C30H26F8N4O2 (P-1, triclinic)
functional: r2SCAN+rVV10
effective hole mass 8° away from the [011] direction: 5.5 mₑ
effective mass of holes at 7° to the bc-plane normal: 16 mₑ
effective hole mass 4° away from the [01−1] direction: 36 mₑ

Ta2VMn (P4/mmm, tetragonal)
functional: r2SCAN
reflectivity at 450 nm: 54 %
reflectivity at 550 nm: 56 %
reflectivity at 633 nm: 54 %
reflectivity at 650 nm: 54 %

C12H8N4O (Fdd2)
functional: r2SCAN+rVV10
heat of formation: 0.1 eV per atom

Tl2Fe3S4 (Ibam, orthorhombic)
functional: r2SCAN
hole effective mass along b: 3.7 mₑ
hole mass parallel to the c-axis: 6.5 mₑ
hole eff. mass (a direction): 12 mₑ

Ti2WRh9 (R3m, rhombohedral)
functional: r2SCAN
volume: 14 Å3/atom

C14H26AuF6N10Ni2O4P (P-1, triclinic)
functional: r2SCAN+rVV10
C11: 26.0 GPa
C12: 14.4 GPa
C13: 13.3 GPa
C22: 23.9 GPa
C23: 13.5 GPa
C33: 26.6 GPa

C9H12N2O (P21, monoclinic)
functional: r2SCAN+rVV10 shifted to the HSE06 gap
refractive index in the long-wavelength limit: 1.78
electronic dielectric constant: 3.18
optical constant n at 589 nm: 1.84
long-wavelength refractive-index anisotropy: 0.166
birefringence Δn at 589 nm: 0.186
Abbe no.: 18

SrCaSn6 (P-6m2, hexagonal)
functional: r2SCAN
bare Drude plasma energy: 5.57 eV
lowest bare plasma energy over all polarisations: 3.91 eV
lowest volume plasmon energy E_p: 12.58 eV
Q_LSP (−ε′/ε″) at 633 nm: 0.62
solar absorptance of an opaque sample: 28 %
visible light transmittance of a 10 nm film: 19 %

HgFeHF6 (P1, triclinic)
functional: r2SCAN+U
E_hull: 68 meV per atom
mass density: 5.44 g/cm^3
E_form (SOC): -2.008 eV per atom

MgAu3Zn2 (P4/mmm, tetragonal)
functional: r2SCAN
Drude plasma energy ħΩ_p: 8.34 eV
Fermi velocity v_F (rms): 13.7 ×10⁵ m/s
electrical resistivity times electron MFP: 9.91 ×10⁻¹⁶ Ω m²
minimum unscreened plasma frequency: 7.29 eV
ħω_p (max): 8.83 eV
best-axis ρλ: 8.97 ×10⁻¹⁶ Ω m²

NaYCu2Sb2 (P-3m1)
functional: r2SCAN
Drude plasma energy ħΩ_p: 2.34 eV
Fermi velocity v_F (rms): 5.92 ×10⁵ m/s
electrical resistivity times electron MFP: 57.8 ×10⁻¹⁶ Ω m²
minimum unscreened plasma frequency: 1.13 eV
ħω_p (max): 2.75 eV
best-axis ρλ: 44.1 ×10⁻¹⁶ Ω m²

C18H16FNO2S2 (P-1, triclinic)
functional: r2SCAN+rVV10
n(N 2p) per atom summed over filled states: 3.6
barycentre of the filled part of the N 2p band referenced to the valence band edge E_v: -3.66 eV
n(S 3p) per atom summed over filled states: 2.7
barycentre of the filled part of the S 3p band referenced to the valence band edge E_v: -4.59 eV
n(F 2p) per atom summed over filled states: 5.2
barycentre of the filled part of the F 2p band referenced to the valence band edge E_v: -6.07 eV